Calculations on Li2Ni3AlO6 (C2) with PBE+U yield a highest spin magnetic moment among all atomic sites of 1.740 Bohr magnetons.